crystal & symmetry & case & functional & remark & substitution energy E$_{sub}$ [eV] \\
\hline
In$_3$Zn$_2$ & P6$_3$/mmc & mercury on the indium site (HgIn) (10-fold site), 1 out of 18 & r²SCAN+SOC & doubtful: it includes the strain energy of another functional's geometry & 0.11 \\
Sc10Ge3Te3 & P-62m & Zr substituting for Sc (next to 3 Ge, 10 Sc and 2 Te), 1 in 20 & HSE06 & - & 0.17 \\
As$_2$Bi$_4$Se$_3$ & P$\bar{3}$m1 & silicon on the arsenic site (SiAs), 1 out of 8 & rev-vdW-DF2 & doubtful & 1.25 \\
MgRh2 & Fd-3m & Ca substituting for Mg, 1 in 8 & MS0 & doubtful: it includes the strain energy of another functional's geometry & -0.29 \\
BiLa$_3$O$_7$ & Cmcm & lutetium on the lanthanum site (LuLa) (7-fold site), 1 out of 12 & PBEsol & - & -0.07 \\
Mg$_5$Y$_3$ & Cmmm & zinc on the magnesium site (ZnMg) (site 3 of 3), 1 out of 20 & SevenNet-l3i5 (machine-learned potential) & - & -0.50 \\
Ir$_3$Ru & I4/mmm & cobalt on the ruthenium site (CoRu), 1 out of 8 & HSE06 & doubtful & -0.24 \\
ClH$_2$I$_3$Y$_2$ & P3m1 & bromine on the chlorine site (BrCl), 1 out of 4 & LDA & doubtful: it includes the strain energy of another functional's geometry & 0.31 \\
CuMo & P4/mmm & vanadium on the molybdenum site, 1 out of 16 & HSE06 & - & -0.30 \\
scheelite GeO$_4$Zr & - & platinum on the zirconium site (PtZr), 1 out of 4 & r²SCAN+rVV10 & - & 11.81 \\
NTa$_3$Zn$_2$ & P4$_1$32 & zirconium on the tantalum site (ZrTa), 1 out of 12 & r²SCAN+SOC & - & -0.20 \\
AuO & I4$_1$/a & sulfur on the oxygen site (SO), 1 out of 16 & PBEsol & - & 0.07 \\
Cu$_4$NbPd & F$\bar{4}$3m & manganese on the niobium site (MnNb), 1 out of 4 & MACE-MPA-0 (machine-learned potential) & - & 0.48 \\
NiTl2OsO6 & Fm-3m & In substituting for Ni, 1 in 4 & r²SCAN+rVV10 & not the ground state; doubtful & -1.67 \\
Ir$_3$Y$_2$Zn & R$\bar{3}$m & manganese on the iridium site (MnIr), 1 out of 12 & PET-OMat-S (machine-learned potential) & - & 0.76 \\
AsB$_2$InP$_2$ & P3m1 & germanium on the arsenic site (GeAs), 1 out of 4 & LDA & doubtful: it includes the strain energy of another functional's geometry & -0.10 \\
MgZr2As2 & P4/mbm & W substituting for Zr, 1 in 12 & r2SCAN & - & 3.55 \\
Cs2TaClBr5 & I4mm & I substituting for Cl, 1 in 4 & r²SCAN+D3(BJ)-ATM & - & 1.02 \\
MoPt2-type Pt$_2$W & - & lead on the tungsten site (PbW), 1 out of 9 & PBEsol & - & 2.30 \\
BaGeIr & P2$_1$3 & cesium on the barium site (CsBa), 1 out of 8 & r²SCAN+SOC & - & 2.17 \\
AgCuInMg & F$\bar{4}$3m & gold on the indium site (AuIn), 1 out of 8 & LDA & doubtful: it includes the strain energy of another functional's geometry & -0.60 \\
PtRh$_2$Y & C2/m & cobalt on the platinum site (CoPt) (site 1 of 2), 1 out of 9 & PBEsol & - & 1.50 \\
Pt$_5$Se$_7$Te$_3$ & P1 & phosphorus on the tellurium site (PTe) (site 3 of 3), 1 out of 6 & r²SCAN+D3(BJ) & - & 0.20 \\
GeSi$_2$Sn$_3$ & Cm & indium on the tin site (InSn) (site 2 of 6), 1 out of 18 & optB86b-vdW & doubtful: it includes the strain energy of another functional's geometry & 0.25 \\
Ag$_3$NO$_3$Se & R3c & tin on the selenium site (SnSe), 1 out of 4 & r2SCAN & - & -0.09 \\
S$_8$SnTa$_2$W & P1 & phosphorus on the sulfur site (PS) (site 4 of 8), 1 out of 16 & HSE06 & doubtful: it includes the strain energy of another functional's geometry & 0.93 \\
GaAl5As5Sb & P3m1 & P substituting for Sb, 1 in 4 & r²SCAN+rVV10 & - & -1.20 \\
CsCuBi2S4 & P21/m & Te substituting for S (next to 4 Bi), 1 in 16 & PET-OMAD-S (machine-learned potential) & - & 0.63 \\
MgB4 & Pnma & Fe substituting for B (6-fold site), 1 in 32 & TM & doubtful & 2.80 \\
Bi$_2$Sb$_2$Se$_3$Te$_3$ & - & iodine on the selenium site (ISe) (3-fold site) in a sheet, 1 out of 6 & PBEsol & - & -0.01 \\
Ag$_9$Mg$_2$Sr & C2/m & indium on the silver site (InAg) (site 1 of 3), 1 out of 27 & LDA & doubtful: it includes the strain energy of another functional's geometry & -0.19 \\
Al$_4$CoCu$_2$ & C2/m & silver on the copper site (AgCu), 1 out of 10 & PBEsol & - & 0.33 \\